DFT results

Crystal & Symmetry & Method & Remark & Formation energy [eV/atom] \\
\hline
H₂CdGeO₄ & Pm & MACE-MPA-0 (machine-learned potential) & - & -1.40 \\
zircon-type LuVO₄ & - & r2SCAN+rVV10 & doubtful: it includes the strain energy of another functional's geometry & -3.39 \\